## WV in P4/nmm, tetragonal
r2SCAN results
mean atomic volume: 15 Å³/atom

## Ag2Te3S in Cc, (010) surface, 18.1 Å film
PBEsol results
average nearest-neighbour interatomic distance: 2.612 angstrom
slab thickness d between the centres of the outermost atoms: 17.54 angstrom
closest atom–atom distance: 2.433 angstrom

## Al$_{2}$NiLu(110) slab in Cmcm, orthorhombic, 11.1 Å film
HSE06 results
remark: doubtful: it includes the strain energy of another functional's geometry
surface energy: 1.9 J/m^2

## Hg2SSe in I-42d, (110) surface, 10.6 Å film
HISS results
calculated bandgap energy: 1.4 eV

## SnV$_{2}$HfS$_{8}$ in Pm, monoclinic
r2SCAN results
total magnetic moment per atom: 0.2 μ_B/atom

## ScGe in Pnma, orthorhombic
LDA results
D(E) averaged from about 0.4 eV below to about 0.4 eV above E$_{F}$: 0.521 states/eV per atom

## ScIn2N3 in P3m1
PET-MAD-S 1.6 (machine-learned potential) results
B$_{0}$: 135 GPa

## Sn$_{4}$As$_{3}$S in Cmmm, orthorhombic, S$_\text{Sn}^{×}$ center (next to 5 As and 1 S), 32-atom cell
r2SCAN results
D(E) averaged from about 0.4 eV below to about 0.4 eV above E$_{F}$: 0.370 states/eV per atom